Ca2SnMoO6 (No. 14) was studied in r²SCAN (remark: without LO-TO splitting), where its highest phonon wavenumber at q = 0 (without LO–TO splitting) equals 729 cm^-1.
Ba3AgTa2O9 (No. 12) was studied in r²SCAN (remark: has imaginary modes; without LO-TO splitting), where its highest phonon wavenumber at q = 0 (without LO–TO splitting) equals 828 cm^-1.
SrCaAl2Si2N6 (No. 1) was studied in r²SCAN (remark: without LO-TO splitting), where its highest phonon wavenumber at q = 0 (without LO–TO splitting) equals 964 cm^-1.
Within r²SCAN, W5Ge3 (No. 140) (remark: without LO-TO splitting) is found to have a highest phonon wavenumber at q = 0 (without LO–TO splitting) of 317 cm^-1.
TiPN3 (No. 38) was studied in r²SCAN (remark: without LO-TO splitting), where its highest phonon wavenumber at q = 0 (without LO–TO splitting) equals 1100 cm^-1.
ZrSn3F10 (Cmcm) was studied in r²SCAN (remark: has imaginary modes; without LO-TO splitting), where its highest phonon wavenumber at q = 0 (without LO–TO splitting) equals 580 cm^-1.
Ca2BiO2(AsO4) (Cmc21) was studied in r²SCAN (remark: without LO-TO splitting), where its highest phonon wavenumber at q = 0 (without LO–TO splitting) equals 827 cm^-1.
Within r2SCAN+U, CaSnVO5 (No. 15) (remark: has imaginary modes; without LO-TO splitting) is found to have a highest phonon wavenumber at q = 0 (without LO–TO splitting) of 826 cm^-1.
Rb2ScSi4O10F (I4/m) was studied in r²SCAN (remark: without LO-TO splitting), where its highest phonon wavenumber at q = 0 (without LO–TO splitting) equals 1142 cm^-1.
RbLuS2 (R-3m) was studied in r2SCAN+rVV10 (remark: without LO-TO splitting), where its highest phonon wavenumber at q = 0 (without LO–TO splitting) equals 290 cm^-1.
Within r2SCAN+rVV10, KSrPS4 (Pnma) (remark: without LO-TO splitting) is found to have a highest phonon wavenumber at q = 0 (without LO–TO splitting) of 587 cm^-1.
Within r²SCAN, Ba7Ti2Ta4O21 (No. 166) (remark: without LO-TO splitting) is found to have a highest phonon wavenumber at q = 0 (without LO–TO splitting) of 863 cm^-1.